Computed values

SCAN run on Ge2HfSiN4O2 in P1 (remark: doubtful: it includes the strain energy of another functional's geometry) finished: ΔE_mix vs. Cm GeSiN2O and Cm GeHfN2O = 26.02 meV per atom